1. amorphous Ga-Zn oxide (Ga:Zn = 2:1), Ga atom (bonded to 5 O at 1.88 to 2.01 Å), defect-free, quenched sample 4: LAK on r2SCAN geometries (remark: such values missed their lab check; a learned potential made the glass) ⁷¹Ga quadrupolar coupling constant C_Q 15.1 MHz
2. amorphous In-Ga-O with In:Ga = 1:5, Ga atom (bonded to 5 O at 1.85 to 2.27 Å), undefected host, quenched structure no. 6: LAK on r2SCAN geometries (remark: such values missed their lab check; a learned potential made the glass) ⁷¹Ga quadrupolar coupling constant C_Q -13.7 MHz
3. amorphous In-Ga oxide (In:Ga = 1:2), Ga atom (bonded to 5 O; 3.73 Å from the defect) at interstitial H (charge -1; as a hydroxyl; nearest metals Ga at 2.4 Å, In at 2.6 Å, Ga at 2.7 Å, Ga at 2.8 Å and Ga at 3.1 Å): r²SCAN (remark: such values missed their lab check; a learned potential made the glass; metals trap two of the electrons, and in HSE06 such forms are almost never as stable as charge +1; includes a lasting rearrangement of the glass) ⁷¹Ga quadrupolar coupling constant C_Q -7.5 MHz, electric field gradient asymmetry parameter 0.65
4. amorphous Ga-Zn-O with Ga:Zn = 5:1, Ga atom (bonded to 5 O at 1.90 to 1.98 Å), undefected host, quenched structure no. 3: r2SCAN with semicore states (remark: such values missed their lab check; a learned potential made the glass) ⁷¹Ga quadrupolar coupling constant C_Q -14.9 MHz
5. In-Ga-Zn oxide (amorphous, 1:4:1 metal atomic ratio), Ga atom (bonded to 4 O; 3.90 Å from the defect) at an O vacancy (charge +2; the missing O was bonded to 1 In, 1 Ga and 1 Zn; nearest metals Zn at 2.2 Å, In at 2.4 Å, Ga at 2.7 Å, Ga at 3.2 Å and Ga at 3.8 Å): LAK on r2SCAN geometries (remark: such values missed their lab check; a learned potential made the glass) ⁷¹Ga quadrupolar coupling constant C_Q -8.5 MHz
6. In-Ga-Zn oxide (amorphous, 2:3:1 metal atomic ratio), Ga atom (bonded to 4 O; to 5 O without the defect; 2.63 Å from the defect) at an O vacancy with one H 2.9 Å away (charge -1; as H on metal; the missing O was bonded to 2 In and 2 Ga; the metals nearest to the vacant site are Zn at 0.9 Å, In at 2.2 Å, In at 2.4 Å, Ga at 2.6 Å and Zn at 3.4 Å): LAK on r2SCAN geometries (remark: such values missed their lab check; a learned potential made the glass; metals trap two of the electrons, and in HSE06 such forms are almost never as stable as charge +1) ⁷¹Ga quadrupolar coupling constant C_Q 21.4 MHz
7. Ga2O3 (amorphous), Ga atom (neighbours O at 1.85, 1.85 and 1.89 Å; H at 1.57 Å; nearest metal Ga at 2.97 Å; 1.57 Å from the defect) at interstitial H (charge -1; as H on metal; nearest metals Ga at 1.6 Å, Ga at 1.8 Å, Ga at 2.8 Å, Ga at 2.8 Å and Ga at 3.0 Å): HSE06 on r2SCAN geometries (remark: such values missed their lab check; a learned potential made the glass; usually not the lowest form at this charge; includes a lasting rearrangement of the glass; the sign means little, as η is near 1) ⁷¹Ga quadrupolar coupling constant C_Q 9.9 MHz, electric field gradient asymmetry parameter 0.92